ordered AlP0.8Sb0.2 [I-4], tin dopant on a phosphorus site, 1 in 16 / HSE06 / calculated maximum bandgap in the neighbourhood of the Fermi energy 0.780 eV / calculated HOMO-LUMO gap 0.614 eV / total spin magnetic moment of the cell 1 Bohr magnetons / largest local magnetic moment (spin contribution) 0.159 Bohr magnetons
In3Ga5P7As [Pmm2], neutral indium on the phosphorus site (site 1 of 7), 32-atom cell / B3PW91 / calculated maximum bandgap in the neighbourhood of the Fermi energy 0.375 eV / calculated HOMO-LUMO gap 0.000 eV / largest local magnetic moment (spin contribution) 0.000 Bohr magnetons
ordered Mg0.2Cd0.8S [I-4m2], neutral sulfur vacancy (site 2 of 3), 30-atom cell / r²SCAN / calculated maximum bandgap in the neighbourhood of the Fermi energy 1.857 eV / calculated HOMO-LUMO gap 1.857 eV
LiAgAl2Se4 [I-42m] / AM05 / calculated maximum bandgap in the neighbourhood of the Fermi energy 1.560 eV / calculated HOMO-LUMO gap 1.560 eV
Ca2IrNiO6 [C2/m] / r2SCANh / calculated maximum bandgap in the neighbourhood of the Fermi energy 1.105 eV / calculated HOMO-LUMO gap 1.105 eV / largest local magnetic moment (spin contribution) 1.784 Bohr magnetons
RbGaCr2O8 [C2/m], niobium dopant on a chromium site, 1 in 6 / DSH (remark: doubtful) / calculated maximum bandgap in the neighbourhood of the Fermi energy 4.795 eV
Mo3S3SeTe2 [Cm], neutral tellurium on the sulfur site (site 2 of 2), 36-atom cell / HSE06+D3(BJ) / calculated maximum bandgap in the neighbourhood of the Fermi energy 1.169 eV / calculated HOMO-LUMO gap 1.169 eV
HfS3 (hafnium trisulfide) [P21/m] / MVS / calculated maximum bandgap in the neighbourhood of the Fermi energy 1.661 eV / calculated HOMO-LUMO gap 1.661 eV [measured: optical gap 2.8 eV (ZrSe3 type, optical absorption)]
Pb7SSe4Te2 [Fmm2], Na substituting for Pb (site 3 of 7), 1 in 14 / r²SCAN / calculated maximum bandgap in the neighbourhood of the Fermi energy 0.506 eV / calculated HOMO-LUMO gap 0.000 eV
Ti4Pt4GeSi3 [I-42m] / HSE06 / calculated maximum bandgap in the neighbourhood of the Fermi energy 1.665 eV / calculated HOMO-LUMO gap 1.665 eV
AgZn2InTe4 [I-42m] / DD-RSH-CAM / calculated maximum bandgap in the neighbourhood of the Fermi energy 1.749 eV / calculated HOMO-LUMO gap 1.749 eV
Y4Al4O11 [Pm] / GGA-PBEsol / calculated maximum bandgap in the neighbourhood of the Fermi energy 2.312 eV / calculated HOMO-LUMO gap 1.943 eV
Ca3ZnMnO6 [R-3c], Ga substituting for Zn, 1 in 4 / HSE06 (remark: not the ground state; doubtful) / calculated maximum bandgap in the neighbourhood of the Fermi energy 1.257 eV
Mg2Zn5Te7 [Imm2], neutral tellurium vacancy (site 4 of 4), 28-atom cell / DSH / calculated maximum bandgap in the neighbourhood of the Fermi energy 2.415 eV / calculated HOMO-LUMO gap 2.415 eV
KAuCdSe2 [P-1], neutral selenium vacancy, 30-atom cell / r2SCAN0 / calculated maximum bandgap in the neighbourhood of the Fermi energy 3.406 eV / calculated HOMO-LUMO gap 3.406 eV
Ac3O4I [P4/mmm], selenium dopant on an iodine site, 1 in 4 / r²SCAN / calculated maximum bandgap in the neighbourhood of the Fermi energy 3.273 eV / calculated HOMO-LUMO gap 0.000 eV